Simulation summary

Formula & Method & ρ [g/cm3] & experimental value \\
\hline
eriochalcite (CuCl$_2$·2H$_2$O) & r2SCAN+rVV10 & 2.65 & density 2.51 g/cm³ (orthorhombic, 298 K) \\